CrVLaB6 (Imm2, no. 44) by r²SCAN -> net magnetic moment 0.00 μB per atom
Ag6O (P-3m1, no. 164) by r2SCAN+rVV10 (remark: the magnetic order is undecided) -> net magnetic moment 0.05 μB per atom
MgBaGe (P4/nmm, no. 129) by r²SCAN -> net magnetic moment 0.00 μB per atom
Pd3Pa2Ge4 (P-1, no. 2) by r²SCAN -> net magnetic moment 0.00 μB per atom
TlF (P-43m) by rev-vdW-DF2 -> net magnetic moment 0.00 μB per atom
TaGaSr2O6 (I4/m, no. 87) by r²SCAN -> net magnetic moment 0.00 μB per atom
BaMgBi2 (P21/m) by r2SCAN+rVV10 -> net magnetic moment 0.00 μB per atom
BaLiI3 (Pm-3m, no. 221) by r²SCAN -> net magnetic moment 0.00 μB per atom